Calculated properties

When a palladium substitutional on rhodium in rhodium platinum germanide RhPtGe (space group F$\bar{4}$3m, cubic) (sublattice concentration 1/8) is calculated with LDA, the average DOS within approximately ±0.4 eV of the Fermi level is 0.324 states/eV per atom.
When a nanosheet of palladium zirconium tungsten selenide PdZrWSe$_{6}$ is calculated with r²SCAN, the average DOS within approximately ±0.4 eV of the Fermi level is 0.248 states/eV per atom.
When Co$_{3}$Pd intermetallic (space group I4/mmm, tetragonal) is calculated with r²SCAN, the average DOS within approximately ±0.4 eV of the Fermi level is 0.778 states/eV per atom, the DOS spin polarization near E$_{F}$ is -68.35 % and the maximum site-projected spin moment is 2.085 μB.
When CrAg3S4 (space group I-42m) is calculated with TASK, the average DOS within approximately ±0.4 eV of the Fermi level is 0.389 states/eV per atom, the DOS spin polarization near E$_{F}$ is 68.09 % and the maximum site-projected spin moment is 2.074 μB.